Simulation summary

Calculations on the gas-phase reaction SnH3(NMe2) → SnH4 + MeN=CH2 with transition-state theory on PBE0-D3(BJ) (remark: not checked against measurements) yield a log10 of the high-pressure rate constant in s⁻¹ (200 °C) of -15.2, a log10 of the high-pressure rate constant in s⁻¹ (300 °C) of -10.2 and a log10 of the high-pressure rate constant in s⁻¹ (400 °C) of -6.7.

With transition-state theory on ωB97M(2)//PBE0-D3(BJ), we obtain for the gas-phase reaction ZnH(NEt2) → Zn + HNEt2 (remark: not checked against measurements) a log10 of the high-pressure rate constant in s⁻¹ (200 °C) of -16.4, a log10 of the high-pressure rate constant in s⁻¹ (300 °C) of -11.1 and a log10 of the high-pressure rate constant in s⁻¹ (400 °C) of -7.4.

With transition-state theory on ωB97M(2)//PBE0-D3(BJ), we obtain for the gas-phase reaction Y(NiPr2)3 → YH(NiPr2)2 + iPrN=CMe2 (remark: not checked against measurements; the saddle lies below the separated products) a log10 of the high-pressure rate constant in s⁻¹ (200 °C) of 1.6, a log10 of the high-pressure rate constant in s⁻¹ (300 °C) of 4.0 and a log10 of the high-pressure rate constant in s⁻¹ (400 °C) of 5.5.

With transition-state theory on PBE0-D3(BJ), we obtain for the gas-phase reaction SiCl3(NHiPr) → SiCl3(NH2) + propene (remark: not checked against measurements) a log10 of the high-pressure rate constant in s⁻¹ (200 °C) of -18.4, a log10 of the high-pressure rate constant in s⁻¹ (300 °C) of -12.8 and a log10 of the high-pressure rate constant in s⁻¹ (400 °C) of -8.8.

Calculations on the gas-phase reaction BH2(OtBu) → BH + tBuOH with transition-state theory on ωB97M(2)//PBE0-D3(BJ) (remark: not checked against measurements; the saddle lies below the separated products) yield a log10 of the high-pressure rate constant in s⁻¹ (200 °C) of -37.2, a log10 of the high-pressure rate constant in s⁻¹ (300 °C) of -27.6 and a log10 of the high-pressure rate constant in s⁻¹ (400 °C) of -21.2.

With transition-state theory on ωB97M-V, we obtain for the gas-phase reaction Ti(nBu)(NMe2)3 → TiH(NMe2)3 + C4H8 (C4H8: 1-butene) (remark: not checked against measurements) a log10 of the high-pressure rate constant in s⁻¹ (200 °C) of -4.1, a log10 of the high-pressure rate constant in s⁻¹ (300 °C) of -1.2 and a log10 of the high-pressure rate constant in s⁻¹ (400 °C) of 0.9.

With transition-state theory on ωB97M-V//PBE0-D3(BJ), we obtain for the gas-phase reaction SiH3(OH) → SiH2 + H2O (remark: not checked against measurements) a log10 of the high-pressure rate constant in s⁻¹ (200 °C) of -22.9, a log10 of the high-pressure rate constant in s⁻¹ (300 °C) of -16.6 and a log10 of the high-pressure rate constant in s⁻¹ (400 °C) of -12.1.

With transition-state theory on CCSD(T)//PBE0-D3(BJ), we obtain for the gas-phase reaction Zr(NHMe)(OMe)3 → ZrH(OMe)3 + HN=CH2 (remark: not checked against measurements; the saddle lies below the separated products) a log10 of the high-pressure rate constant in s⁻¹ (200 °C) of -6.8, a log10 of the high-pressure rate constant in s⁻¹ (300 °C) of -3.4 and a log10 of the high-pressure rate constant in s⁻¹ (400 °C) of -0.9.

Calculations on the gas-phase reaction SiH2(NMe2)2 → SiH(NMe2) + HNMe2 with transition-state theory on r2SCAN-D4//PBE0-D3(BJ) (remark: not checked against measurements) yield a log10 of the high-pressure rate constant in s⁻¹ (200 °C) of -15.9, a log10 of the high-pressure rate constant in s⁻¹ (300 °C) of -10.7 and a log10 of the high-pressure rate constant in s⁻¹ (400 °C) of -7.1.

With transition-state theory on ωB97M-V//PBE0-D3(BJ), we obtain for the gas-phase reaction GeMe3(OiPr) → GeMe3(OH) + propene (remark: not checked against measurements) a log10 of the high-pressure rate constant in s⁻¹ (200 °C) of -15.2, a log10 of the high-pressure rate constant in s⁻¹ (300 °C) of -10.1 and a log10 of the high-pressure rate constant in s⁻¹ (400 °C) of -6.5.

With transition-state theory on r2SCAN-D4//PBE0-D3(BJ), we obtain for the gas-phase reaction La(OEt)3 → La(OH)(OEt)2 + C2H4 (remark: not checked against measurements) a log10 of the high-pressure rate constant in s⁻¹ (200 °C) of -15.8, a log10 of the high-pressure rate constant in s⁻¹ (300 °C) of -10.6 and a log10 of the high-pressure rate constant in s⁻¹ (400 °C) of -7.0.

Calculations on the gas-phase reaction In(OtBu)3 → In(OH)(OtBu)2 + Me2C=CH2 with transition-state theory on ωB97M(2)//PBE0-D3(BJ) (remark: not checked against measurements) yield a log10 of the high-pressure rate constant in s⁻¹ (200 °C) of -12.9, a log10 of the high-pressure rate constant in s⁻¹ (300 °C) of -8.0 and a log10 of the high-pressure rate constant in s⁻¹ (400 °C) of -4.6.

With transition-state theory on ωB97M-V//PBE0-D3(BJ), we obtain for the gas-phase reaction SiMe3(NMe2) → SiHMe3 + MeN=CH2 (remark: not checked against measurements) a log10 of the high-pressure rate constant in s⁻¹ (200 °C) of -24.9, a log10 of the high-pressure rate constant in s⁻¹ (300 °C) of -18.2 and a log10 of the high-pressure rate constant in s⁻¹ (400 °C) of -13.6.

Calculations on the gas-phase reaction TaF4(NMe2) → TaHF4 + MeN=CH2 with transition-state theory on ωB97M-V//PBE0-D3(BJ) (remark: not checked against measurements; the saddle lies below the separated products) yield a log10 of the high-pressure rate constant in s⁻¹ (200 °C) of -7.6, a log10 of the high-pressure rate constant in s⁻¹ (300 °C) of -4.0 and a log10 of the high-pressure rate constant in s⁻¹ (400 °C) of -1.4.

With transition-state theory on CCSD(T)//PBE0-D3(BJ), we obtain for the gas-phase reaction Li(NMe2) → LiH + MeN=CH2 (remark: not checked against measurements; the saddle lies below the separated products) a log10 of the high-pressure rate constant in s⁻¹ (200 °C) of 1.4, a log10 of the high-pressure rate constant in s⁻¹ (300 °C) of 4.2 and a log10 of the high-pressure rate constant in s⁻¹ (400 °C) of 6.1.

Calculations on the gas-phase reaction GeH3(SH) → GeH2 + H2S with transition-state theory on ωB97M-V//PBE0-D3(BJ) (remark: not checked against measurements) yield a log10 of the high-pressure rate constant in s⁻¹ (200 °C) of -9.7, a log10 of the high-pressure rate constant in s⁻¹ (300 °C) of -5.6 and a log10 of the high-pressure rate constant in s⁻¹ (400 °C) of -2.7.

With transition-state theory on PBE0-D3(BJ), we obtain for the gas-phase reaction Hf(OMe)3(OiPr) → HfH(OMe)3 + Me2CO (remark: not checked against measurements; the saddle lies below the separated products) a log10 of the high-pressure rate constant in s⁻¹ (200 °C) of -7.8, a log10 of the high-pressure rate constant in s⁻¹ (300 °C) of -4.1 and a log10 of the high-pressure rate constant in s⁻¹ (400 °C) of -1.5.

With transition-state theory on PBE0-D3(BJ), we obtain for the gas-phase reaction W(NEtMe)5 → W(NHMe)(NEtMe)4 + C2H4 (remark: not checked against measurements) a log10 of the high-pressure rate constant in s⁻¹ (200 °C) of -12.3, a log10 of the high-pressure rate constant in s⁻¹ (300 °C) of -7.8 and a log10 of the high-pressure rate constant in s⁻¹ (400 °C) of -4.7.

With transition-state theory on ωB97M-V//PBE0-D3(BJ), we obtain for the gas-phase reaction ZnMe(NMe2) → ZnHMe + MeN=CH2 (remark: not checked against measurements) a log10 of the high-pressure rate constant in s⁻¹ (200 °C) of -6.4, a log10 of the high-pressure rate constant in s⁻¹ (300 °C) of -2.9 and a log10 of the high-pressure rate constant in s⁻¹ (400 °C) of -0.4.

Calculations on the gas-phase reaction SeH(OSiMe3) → Se + SiMe3(OH) with transition-state theory on r2SCAN-D4//PBE0-D3(BJ) (remark: not checked against measurements; the products need a change of spin) yield a log10 of the high-pressure rate constant in s⁻¹ (200 °C) of -5.0, a log10 of the high-pressure rate constant in s⁻¹ (300 °C) of -1.9 and a log10 of the high-pressure rate constant in s⁻¹ (400 °C) of 0.4.

Calculations on the gas-phase reaction As(OMe)3 → AsH(OMe)2 + HCHO with transition-state theory on ωB97M(2)//PBE0-D3(BJ) (remark: not checked against measurements) yield a log10 of the high-pressure rate constant in s⁻¹ (200 °C) of -12.6, a log10 of the high-pressure rate constant in s⁻¹ (300 °C) of -8.2 and a log10 of the high-pressure rate constant in s⁻¹ (400 °C) of -5.0.

Calculations on the gas-phase reaction GaCl2(NHiPr) → GaCl2(NH2) + propene with transition-state theory on ωB97M-V//PBE0-D3(BJ) (remark: not checked against measurements; the program warned about an electronic state) yield a log10 of the high-pressure rate constant in s⁻¹ (200 °C) of -23.0, a log10 of the high-pressure rate constant in s⁻¹ (300 °C) of -16.6 and a log10 of the high-pressure rate constant in s⁻¹ (400 °C) of -12.1.

Calculations on the gas-phase reaction GeMe3(nPr) → GeHMe3 + propene with transition-state theory on ωB97M-V//PBE0-D3(BJ) (remark: not checked against measurements) yield a log10 of the high-pressure rate constant in s⁻¹ (200 °C) of -28.4, a log10 of the high-pressure rate constant in s⁻¹ (300 °C) of -21.0 and a log10 of the high-pressure rate constant in s⁻¹ (400 °C) of -15.8.

Calculations on the gas-phase reaction Hf(NMe2)4 → HfH(NMe2)3 + MeN=CH2 with transition-state theory on ωB97M-V//PBE0-D3(BJ) (remark: not checked against measurements; the saddle lies below the separated products) yield a log10 of the high-pressure rate constant in s⁻¹ (200 °C) of -6.7, a log10 of the high-pressure rate constant in s⁻¹ (300 °C) of -3.3 and a log10 of the high-pressure rate constant in s⁻¹ (400 °C) of -0.8.

With transition-state theory on PBE0-D3(BJ), we obtain for the gas-phase reaction SbH2(OMe) → SbH3 + HCHO (remark: not checked against measurements) a log10 of the high-pressure rate constant in s⁻¹ (200 °C) of -12.4, a log10 of the high-pressure rate constant in s⁻¹ (300 °C) of -7.9 and a log10 of the high-pressure rate constant in s⁻¹ (400 °C) of -4.8.

Calculations on the gas-phase reaction TiCl3(NHiPr) → TiCl3(NH2) + propene with transition-state theory on ωB97M(2)//PBE0-D3(BJ) (remark: not checked against measurements) yield a log10 of the high-pressure rate constant in s⁻¹ (200 °C) of -15.6, a log10 of the high-pressure rate constant in s⁻¹ (300 °C) of -10.4 and a log10 of the high-pressure rate constant in s⁻¹ (400 °C) of -6.7.

Calculations on the gas-phase reaction BH2(OMe) → BH3 + HCHO with transition-state theory on ωB97M(2)//ωB97M-V (remark: not checked against measurements; the saddle lies below the separated products) yield a log10 of the high-pressure rate constant in s⁻¹ (200 °C) of -12.6, a log10 of the high-pressure rate constant in s⁻¹ (300 °C) of -7.9 and a log10 of the high-pressure rate constant in s⁻¹ (400 °C) of -4.6.

With transition-state theory on r2SCAN-D4//PBE0-D3(BJ), we obtain for the gas-phase reaction GaH2I → GaH + HI (remark: not checked against measurements; the saddle lies below the separated products) a log10 of the high-pressure rate constant in s⁻¹ (200 °C) of -7.0, a log10 of the high-pressure rate constant in s⁻¹ (300 °C) of -3.0 and a log10 of the high-pressure rate constant in s⁻¹ (400 °C) of -0.2.

Calculations on the gas-phase reaction SiMe3(OEt) → SiHMe3 + MeCHO with transition-state theory on PBE0-D3(BJ) (remark: not checked against measurements) yield a log10 of the high-pressure rate constant in s⁻¹ (200 °C) of -19.0, a log10 of the high-pressure rate constant in s⁻¹ (300 °C) of -13.4 and a log10 of the high-pressure rate constant in s⁻¹ (400 °C) of -9.4.

With transition-state theory on ωB97M(2)//PBE0-D3(BJ), we obtain for the gas-phase reaction AsH2(NiPr2) → AsH2(NHiPr) + propene (remark: not checked against measurements) a log10 of the high-pressure rate constant in s⁻¹ (200 °C) of -16.6, a log10 of the high-pressure rate constant in s⁻¹ (300 °C) of -11.3 and a log10 of the high-pressure rate constant in s⁻¹ (400 °C) of -7.6.

Calculations on the gas-phase reaction WO2(NMe2)2 → WO2H(NMe2) + MeN=CH2 with transition-state theory on r2SCAN-D4//PBE0-D3(BJ) (remark: not checked against measurements) yield a log10 of the high-pressure rate constant in s⁻¹ (200 °C) of -9.7, a log10 of the high-pressure rate constant in s⁻¹ (300 °C) of -5.7 and a log10 of the high-pressure rate constant in s⁻¹ (400 °C) of -2.9.

With transition-state theory on r2SCAN-D4//PBE0-D3(BJ), we obtain for the gas-phase reaction Si(NEtMe)(OMe)3 → SiH(OMe)3 + MeN=CHMe (remark: not checked against measurements) a log10 of the high-pressure rate constant in s⁻¹ (200 °C) of -18.9, a log10 of the high-pressure rate constant in s⁻¹ (300 °C) of -13.3 and a log10 of the high-pressure rate constant in s⁻¹ (400 °C) of -9.3.